First-principles data

BaSrF4 (R-3m), (11-20) surface, 4.3 Å film by DFT (PBE) => electron affinity χ 1.15 eV
GeSi2N4 (P21/m), C substituting for N (site 1 of 4), 12.5% C by HSE06 hybrid DFT (remark: doubtful) => total magnetic moment per cell 0.200 μB, largest local spin magnetic moment μ<sub>spin</sub> 0.095 μB
ordered MgS<sub>0.8</sub>Se<sub>0.2</sub>(11-20) slab (R3m), d<sub>slab</sub> = 8.1 Å by PBE+D3 => electron affinity χ 2.99 eV
Al<sub>2</sub>CoRu (Fm-3m), copper incorporated on the ruthenium sublattice, 1/8 substitution by WC => DOS within ~0.4 eV of E<sub>F</sub> 0.420 states/eV per atom
ordered CaHf<sub>0.25</sub>Zr<sub>0.75</sub>Te<sub>3</sub> (P-1) by PET-MAD-S 1.6 (machine-learned potential) => ΔH<sub>f</sub> -1.30 eV/atom
In<sub>4</sub>NP<sub>2</sub>As(11-20) slab (R3m), d<sub>slab</sub> = 8.1 Å by DFT (PBEsol) => E<sub>vac</sub> − E<sub>VBM</sub> 5.21 eV
CSi<sub>3</sub>(11-20) slab (P3m1), d<sub>slab</sub> = 10.1 Å by DFT-LDA (remark: doubtful: it includes the strain energy of another functional's geometry) => surface energy γ 0.73 J/m²
AlBN<sub>2</sub>, (11-20) film, about 7 Å thick, with phosphorus in place of the outermost nitrogen by PBE+D3(BJ) => E<sub>vac</sub> − E<sub>VBM</sub> 5.32 eV
Pb2Si3C5 (C2), neutral Pb interstitial, 30-atom cell, from the pure elements by DFT (PBE) => ΔE<sub>f</sub> 9.00 eV
wurtzite indium(III) antimonide(10-10) slab, d<sub>slab</sub> = 8.0 Å by DFT (PBEsol) => E<sub>vac</sub> − E<sub>VBM</sub> 4.60 eV; vs observed: InSb (F-43m): ionisation energy = 4.8 eV (sum of gap and electron affinity)
α-aluminum oxide (R-3c), neutral aluminum vacancy defect, 40-atom cell, Al-rich growth conditions by MACE-MPA-0+D3(BJ) (machine-learned potential) => ΔE<sub>f</sub> 12.15 eV
hafnium silicon selenide (P4/nmm), neutral antisite silicon on the selenium sublattice, referenced to the elemental phases, 24 atoms per supercell, biaxial ε<sub>∥</sub> = -1% in (001) by DFT (PBEsol) => ΔE<sub>f</sub> 2.27 eV